Formula & Symmetry & Case & Theory & Remark & Result \\
\hline
HfTiSi4 & Amm2, no. 38 & Ga on the Si site (site 3 of 4), 5% Ga-doped & vdW-DF & - & N(E) within ~0.4 eV of EF 0.257 states/eV per atom \\
HfZrN2 & P-6m2, no. 187 & - & revTPSS & - & N(E) within ~0.4 eV of EF 0.262 states/eV per atom \\
SnGeSi & P3m1, no. 156 & neutral Si antisite on the Sn site (next to 1 Ge and 3 Si), periodic cell with 24 atoms & LDA & doubtful & N(E) within ~0.4 eV of EF 0.050 states/eV per atom \\
WGeSi & C2/m, no. 12 & neutral W vacancy, periodic cell with 36 atoms & r2SCAN & - & N(E) within ~0.4 eV of EF 0.153 states/eV per atom \\
CoNi2Fe3 & P3m1, no. 156 & - & LDA & - & N(E) within ~0.4 eV of EF 0.991 states/eV per atom; spin polarization around the Fermi energy -40.56 %; max. atomic spin moment ms 2.526 μB \\
Hf2Se3Te & P3m1 & - & PBE+D3(BJ) & - & N(E) within ~0.4 eV of EF 0.173 states/eV per atom \\
FeB-type titanium monosilicide & - & vanadium on the Ti site, 25% V-doped & WC & - & N(E) within ~0.4 eV of EF 0.536 states/eV per atom \\
AlBNP & Pmm2, no. 25 & C on the N site, 12.5% C-doped & r2SCAN & doubtful: the cells may differ in a second way, such as a distortion that only some of them made, so their differences needn't come from the stated change & N(E) within ~0.4 eV of EF 0.138 states/eV per atom \\